Simulation summary

When Zr2TiPtSi4 [Pm] is calculated with PET-OMat-S (machine-learned potential), the arithmetic mean of the Voigt and Reuss shear moduli is 52.35 GPa, the Hill-averaged Young's modulus is 139.8 GPa and the Poisson's ratio (Hill) is 0.335.
When monoclinic Al2As4Ga2InP [Cm] is calculated with PET-OMAD-S (machine-learned potential), the arithmetic mean of the Voigt and Reuss shear moduli is 34.18 GPa, the Hill-averaged Young's modulus is 87.25 GPa, the Γ-point frequency of the computational cell's topmost phonon branch is 406.8 cm⁻¹ and the mixing enthalpy with respect to Cm In3Al2PAs4 and Cm Ga3Al2PAs4 is 6.282 meV per atom.